Calculated properties

Calculations on Rh2YCaO6 (Amm2) with r2SCAN yield a highest magnetic moment on any atom of 0.25 μB, a μ0M of 0.00 T and an E(lowest non-FM order) − E(FM) of -4 meV per magnetic atom.
With r²SCAN+U, we obtain for VSnCa2O6 (P21/c) a highest magnetic moment on any atom of 0.80 μB, a μ0M of 0.10 T and an E(lowest non-FM order) − E(FM) of 2 meV per magnetic atom.